Q: What does harmonic transition-state theory on r2SCAN+rVV10//rev-vdW-DF2 give for SiH2OCH3* → CH3O* + SiH2* on Si-terminated NbSi2(10-12) (remark: the same calculation in rev-vdW-DF2 missed its lab check on barriers)?
A: The log10 of the reverse rate constant in s⁻¹ at 300 °C, per site at unit coverages is 8.1.

Task: estimate the harmonic transition-state theory on r2SCAN+rVV10//rev-vdW-DF2 result for the dissociation of adsorbed (CH3)3CN into adsorbed CH3C(CH2)(CH3)N and H on N-covered, Si-terminated tetragonal MoSi2(112) (7.3 N nm⁻²) (A = 1.24 nm²) (remark: the same calculation in rev-vdW-DF2 missed its lab check on clean surfaces' barriers; the surface itself rearranges; the layer rearranges into a higher form than its reference, and a lower one may exist; the layer has a lower arrangement that the search missed; may include a further rebuilding of the surface; may be too fast, as any rise to the separated fragments isn't counted).
Answer: log10 of the reverse rate constant in s⁻¹ at 300 °C, per site at unit coverages -7.7